amorphous Ta2O5 with 4.7 OH per nm², Zr atom (in C6H18N3Zr; bonded to 3 N, and to 2 O of the surface) of the adsorbed product of the step O-H* + Zr(NMe2)4 → O-Zr(NMe2)3* + HNMe2, coverage 0.79 per nm² by r2SCAN on r2SCAN+rVV10 geometries (remark: one small patch, and a learned potential made the glass; the surface is metastable, as it has a lower form; the product may have lower forms) => Bader charge of Zr (ground state) 2.41 e, Bader charge of Zr (with the core hole, counting its charge) 2.35 e, adsorbate's gain of Bader electrons with the core hole (which overstates the charge transfer) 0.28
β-Ga2O3 in C2/m, Al on Ga's site next to Zr on Ga's site, charge +1, on the Ga site with 6 O at 1.94 to 2.07 Å, atom: Zr with 6 O at 2.02 to 2.20 Å, part of the defect by r2SCAN meta-GGA => Bader charge of Zr (ground state) 2.67 e
MoSi2 in I4/mmm, cleavage through a sheet of Zr on Mo sites in the (001) plane, C11b structure, 2.44 Zr per nm² or 1 per 4 primitive cells of the plane, neutral cell, cut between atomic planes 1.33 Å apart, with Si outermost on both sides, with Zr on the relaxed surface after cleaving by r2SCAN meta-GGA => Bader charge of Zr 1.40 e, shortest Zr-Si distance 2.626 Å, height of Zr above the outermost host atom -0.81 Å
hydroxylated cubic bixbyite In2O3(111) (3.4 bridging OH/nm²), Zr atom (in C9H17N2Zr; bonded to 2 N and 5 C, and to O of the surface) of the adsorbed product of the step O-H* + ZrCp(NMe2)3 → O-Zr(C5H5)(NMe2)2* + HNMe2, adsorbate coverage of 0.56 per nm² by r2SCAN on r2SCAN+rVV10 geometries (remark: the product may have lower forms) => Bader charge of Zr (ground state) 2.33 e, Bader charge of Zr (with the core hole, counting its charge) 2.23 e, adsorbate's gain of Bader electrons with the core hole (which overstates the charge transfer) 0.39
NbN in P-6m2, Zr migration by the vacancy mechanism, on Nb's site, paired with a vacancy of Nb by r2SCAN meta-GGA => Bader charge of Zr (in the lowest state) 1.92 e, magnetic moment of Zr (in the lowest state) 0 μB, relaxation volume (in the lowest state) -2.2 Å³, shortest Zr-N distance (in the lowest state) 2.22 Å, shortest Zr-Nb distance (in the lowest state) 2.88 Å
alpha-aluminum oxide in R-3c, Ge–Zr defect pair (Ge_Al–Zr_Al), charge -2, atom: Zr with 6 O at 2.00 to 2.24 Å, part of the defect by r2SCAN meta-GGA => Bader charge of Zr (ground state) 2.42 e
m-zirconium dioxide, Y–vacancy defect pair (Y_Zr–V_O), -1 charge state, on the oxygen site with 3 zirconium neighbors between 2.05 and 2.16 Å by r2SCAN meta-GGA (remark: the vacancy's electrons may be shared out unevenly) => Bader charge of Zr (one atom 2.9 Å from the defect's centre) 2.12 e, Bader charge of O (one atom 3.1 Å from the defect's centre) -1.32 e, Bader charge of O (one atom 3.3 Å from the defect's centre) -1.37 e, Bader charge of O (mean over 2 atoms 3.4 Å from the defect's centre) -1.37 e, Bader charge of Zr (one atom 3.4 Å from the defect's centre) 2.65 e, Bader charge of O (one atom 3.5 Å from the defect's centre) -1.32 e
cubic Y2O3 in Ia-3, Al on Y's site next to Zr on Y's site, charge -1, on the Y site with 6 O at 2.25 to 2.33 Å, atom: Zr with 6 O at 2.01 to 2.23 Å, part of the defect by r2SCAN meta-GGA => Bader charge of Zr (ground state) 2.60 e
Ta4N5 in I4/m, Zr hopping between interstitial positions by r2SCAN meta-GGA => Bader charge of Zr (in the lowest state) 2.17 e, magnetic moment of Zr (in the lowest state) 0 μB, relaxation volume (in the lowest state) 11.0 Å³, shortest Zr-N distance (in the lowest state) 2.17 Å
single interstitial Zr atom in a-Ti35Al15N50, initial guess: largest voids, structure relaxed, mean across sites by r2SCAN meta-GGA (remark: a learned potential made the glass) => Bader charge of Zr (at the easiest hop's saddle) 1.83 e, Bader volume of Zr (at the easiest hop's saddle) 13.6 Å³, magnetic moment of Zr (at the easiest hop's saddle) 0.1 μB, distance from Zr to its nearest atom (at the easiest hop's saddle) 2.11 Å
(101)-oriented α-cristobalite SiO2 with a single-silanol surface concentration of 4.9 × 10¹⁴ cm⁻², Zr atom (in a molecule with no bond to the surface; bonded to 3 N and 5 C) of intact adsorbed ZrCp(NMe2)3, adsorbate coverage of 0.61 per nm² by r2SCAN on r2SCAN+rVV10 geometries (remark: at best metastable, as a reacted form is lower) => Bader charge of Zr (ground state) 2.27 e, Bader charge of Zr (with the core hole, counting its charge) 2.15 e, adsorbate's gain of Bader electrons with the core hole (which overstates the charge transfer) 0.08
Mo3Si in Pm-3n, Zr on Mo's site by r2SCAN meta-GGA => Bader charge of Zr 1.21 e, magnetic moment of Zr 0 μB, relaxation volume 5.3 Å³, shortest Zr-Mo distance 2.48 Å, shortest Zr-Si distance 2.77 Å
single Zr atom on S-deficient freestanding monolayer 1T-TiS2, with a closest pair of S atoms removed from the top and bottom surfaces, at the site where it adsorbs by r2SCAN+rVV10 => Bader charge of Zr 1.42 e, Hirshfeld moment of Zr 0.11 μB, net spin moment 4 μB, shortest Zr-S distance 2.45 Å, shortest Zr-Ti distance 2.84 Å
Ti3SiC2 in P63/mmc, Zr on Si's site by r2SCAN meta-GGA => Bader charge of Zr 0.39 e, magnetic moment of Zr 0 μB, relaxation volume 7.0 Å³, shortest Zr-Ti distance 2.77 Å, shortest Zr-Si distance 2.98 Å